Calculated properties

Crystal & Case & Theory & Remark & Mean sulfur–silicon ICOHP for newly added sulfur bonded to 1 carbon and 1 silicon [eV] & Mean sulfur–silicon bond order ICOBI for newly added sulfur bonded to 1 carbon and 1 silicon & avg. S–C ICOHP, added S bonded to 1 C and 1 Si [eV] & Average ICOBI bond order of the S–C bonds of added S bonded to 1 C and 1 Si \\
\hline
4H polytype SiC(112̄0), adsorbed S coverage 14.9 nm⁻² on the initially clean surface & 1.07 nm² slab cell & r2SCAN+rVV10 & a rebuilt layer, which a real surface needn't reach; from a provisional projection & -6.13 & 0.84 & -8.71 & 1.03 \\